Calculated properties

Calculations on the (010) surface plane of Ge2Si2C (Cm, no. 8) (5.4 Å thick layer) with HSE06 yield a theoretical VBM–CBM gap of 0.00 eV.
Calculations on Sn2GaInCu12 (P-6m2, no. 187) with HSE06 (remark: doubtful: it includes the strain energy of another functional's geometry) yield a formation enthalpy of -0.06 eV/atom.
Calculations on Mn2Ge (P63/mmc, no. 194) with r²SCAN yield a length of lattice vector a of 4.246 Å and a c of 5.278 Å.
With HISS, we obtain for the (111) surface plane of PtLi2H6 (Fm-3m, no. 225) (3.8 Å thick layer) an electron affinity χ of 1.97 eV.
Calculations on the (10-10) surface plane of Zn3Ni2IrZr3 (P-62m, no. 189) (6.1 Å thick layer) with vdW-DF2 yield a N(E) within ~0.2 eV of E_F of 1.101 states/eV per atom.
With PBEsol, we obtain for a slab cut parallel to the (010) plane of Al4AuPtBa2 (roughly 8 angstroms thick, using the ordered phase's crystallographic axes, outermost aluminum atoms replaced by indium) a work function of 3.70 eV.
Calculations on CoLa2Ba (P-3m1, no. 164) with PET-OMat-S (machine-learned potential) yield a single-crystal elastic constant C44 of 10.23 GPa, a ν_VRH of 0.279, a speed of sound (longitudinal, polycrystalline) of 2.463 km s⁻¹, a transverse acoustic velocity v_T in polycrystalline form of 1.363 km s⁻¹ and a Debye temperature from elastic constants of 135.1 K.
With PBEsol, we obtain for a W-on-vanadium substitution in V2Bi4O11 (P-1, no. 2) (on 1 of 4 sublattice sites) a substitution energy of 1.89 eV.
With r²SCAN, we obtain for the (110) surface plane of AlCo3Si5 (C2/c, no. 15) (9.7 Å thick layer) an E_surf of 2.24 J m⁻².
Calculations on Au substituting for Nb in Nb3Te4 (P63/m) (1 in 12) with HSE06 yield a substitution energy of 1.99 eV.
With HSE03, we obtain for Pt5Ir4 (I4/mmm, no. 139) a N(E) within ~0.2 eV of E_F of 1.261 states/eV per atom.
Calculations on neutral interstitial B in Hf2InSc3N6 (Pm, no. 6) (24-atom supercell, referenced to the pure elements) with PBEsol yield a defect formation enthalpy ΔH_f of 4.75 eV.
Calculations on a Cs-on-Rb substitution (site 1 of 2) in RbCl (R3m, no. 160) (on 1 of 14 sublattice sites) with PBEsol yield a theoretical widest gap in the density of states around E_F of 4.742 eV and a theoretical E_gap (HOMO-LUMO) of 4.742 eV. In the lab, undoped RbCl (NaCl type, Fm-3m) shows a band gap of 8.2 eV.
With r²SCAN+SOC, we obtain for a neutral Pb-on-Sn antisite defect in SnPbMgS3 (P3m1, no. 156) (24-atom supercell, referenced to the pure elements) a defect formation enthalpy ΔH_f of -0.32 eV.
Calculations on Cr substituting for V in Zr2TiVN4 (R3m) (1 in 4) with r²SCAN+rVV10 (remark: doubtful: it includes the strain energy of another functional's geometry) yield a substitution energy of 0.05 eV.
Calculations on Zn substituting for In (site 1 of 2) in Ca2In3 (Fdd2) (1 in 18) with r²SCAN yield a substitution energy of 0.62 eV.